Computed values

| compound | system | functional | average Ti-O bond distance [Å] | average Ti-N bond distance [Å] | mean Ti···Ti distance of bridged pairs [Å] | shortest non-bonded N...H distance between molecules [Å] | shortest non-bonded C...H distance between molecules [Å] | minimum intermolecular H–H distance [Å] |
|---|---|---|---|---|---|---|---|---|
| solid Ti2(C7H17N2O)2(OiPr)6 (C7H17N2O has SMILES CN(C)CC([O-])CN(C)C) | molecular crystal (hypothetical), prototype: Zr analogue, space group: C2/c, f.u. per primitive cell: 4, disorder: approximated by an ordered model | rev-vdW-DF2 | 1.980 | 2.934 | 3.029 | 2.37 | 2.68 | 2.21 |